Q: What does r²SCAN give for SrY<sub>4</sub>Pd<sub>5</sub> (P4/mmm, #123)?
A: The bulk modulus is 80 GPa.

Task: estimate the r²SCAN result for TiPd<sub>4</sub>Au<sub>2</sub> (C2/m, #12).
Answer: nearest neighbours (Pd–Pd) 2.72 Å, nearest neighbours (Ti–Pd) 2.73 Å and nearest neighbours (Pd–Au) 2.78 Å

Task: estimate the r²SCAN result for Cr<sub>4</sub>ZnGaN<sub>2</sub> (P-6m2, #187).
Answer: field gradient Vzz (Zn) -6.56 ×10²¹ V/m², field gradient's asymmetry (Zn) 0.37, quadrupole coupling size (Zn) 19.3 MHz, highest NQR line (Zn) 5.65 MHz, field gradient Vzz (Ga) -12.2 ×10²¹ V/m² and field gradient's asymmetry (Ga) 0.11

Task: estimate the r²SCAN result for La<sub>4</sub>NSeS<sub>2</sub> (P2/m, #10).
Answer: unscreened plasma energy of free electrons 3.01 eV, least unscreened plasma energy over polarisations 2.64 eV, lowest plasmon 2.06 eV, width of clear window above plasmon 0.00 eV, plasmonic quality −ε1/ε2 at 633 nm 0.51 and sunlight absorbed by an opaque piece 52 %

Q: What does r²SCAN give for UVB<sub>4</sub> (Pbam, #55)?
A: The energy of formation is -0.7 eV per atom.

Q: What does r2SCAN+rVV10 give for Tl<sub>3</sub>Nd<sub>2</sub>HoS<sub>6</sub> (C2/m, #12)?
A: The electron density of states mass is 3.7 m_e, the effective density of conduction states at 300 K is 1.8e+20 per cm³, the distance to the next conduction band is 0.15 eV, the hole mass is 0.36 m_e, the hole density of states mass is 0.38 m_e and the effective density of valence states at 300 K is 5.9e+18 per cm³.

Task: estimate the HSE result for Sr<sub>4</sub>CaAu<sub>2</sub>O<sub>8</sub> (I4/mmm, #139).
Answer: theoretical band gap 2.8 eV

Q: What does r²SCAN give for Pd<sub>3</sub>Zn<sub>2</sub>Al<sub>2</sub> (R-3m, #166)?
A: The unscreened plasma energy of free electrons is 6.43 eV, the least unscreened plasma energy over polarisations is 5.64 eV, the lowest plasmon is 16.68 eV, the plasmonic quality −ε1/ε2 at 633 nm is 1.4, the sunlight absorbed by an opaque piece is 28 % and the daylight through a 10 nm film is 38 %.

Task: estimate the r2SCAN+U result for CuCo<sub>2</sub>Fe<sub>3</sub>(PO<sub>4</sub>)<sub>6</sub> (R3, #146).
Answer: theoretical band gap 0.4 eV

Task: estimate the r²SCAN result for RbNaPuO<sub>3</sub> (P2<sub>1</sub>/m, #11).
Answer: hole mass (at 22° from [10−1]) 29 m_e

Q: What does r2SCAN+rVV10 give for triclinic ZrSeSBr2 (P-1)?
A: The electron mass (at 5° from c) is 2.4 m_e, the electron mass (at 4° from [1−10]) is 3.9 m_e and the electron mass (at 9° from [11−1]) is 15 m_e.

Task: estimate the r²SCAN result for MgMn<sub>10</sub>N<sub>8</sub> (C2/m, #12).
Answer: largest spin moment within a sphere 3.31 μB